{"compound": "CdSn2I6", "space_group": "C2/m", "method": "r2SCAN+rVV10", "formation energy [eV/atom]": -0.8}
{"compound": "Zn2Si", "space_group": "Immm", "method": "PET-OMat-S (machine-learned potential)", "formation energy [eV/atom]": 0.2}
{"compound": "Co3InAl2", "space_group": "P4/mmm", "method": "LDA", "formation energy [eV/atom]": -0.4}
{"compound": "NaGaSiO4", "space_group": "I-4", "method": "revTPSS", "remark": "doubtful: it includes the strain energy of another functional's geometry", "formation energy [eV/atom]": -2.3}
{"compound": "Zr4NiCu", "space_group": "I422", "method": "MACE-MPA-0 (machine-learned potential)", "formation energy [eV/atom]": -0.2}
{"compound": "MgSn3S2Se2", "space_group": "R-3m", "method": "BEEF-vdW", "remark": "doubtful: it includes the strain energy of another functional's geometry", "formation energy [eV/atom]": -0.6}
{"compound": "CaPdCuGa2", "space_group": "I-4m2", "method": "LDA", "remark": "doubtful: it relaxed to a cell whose proportions differ from the given one's by over 8%", "formation energy [eV/atom]": -0.5}
{"compound": "InAlCl6", "space_group": "C2", "method": "PET-MAD-S 1.6+D3(BJ) (machine-learned potential)", "formation energy [eV/atom]": -1.6}